Simulation summary

With r2SCAN meta-GGA, we obtain for Na impurity in hexagonal tantalum nitride [P6̄m2] (rich limits from the elemental reference phases or the onset of spontaneous vacancy formation, neglecting secondary compound phases) (remark: this method missed its lab check; a structure wasn't relaxed in its final electronic state; this route is in doubt) an equilibrium activation energy of diffusion by Ta vacancies, from its most stable site (Ta-rich) of 6.02 eV and an equilibrium activation energy of diffusion by Ta vacancies, from its most stable site (N-rich) of 3.37 eV.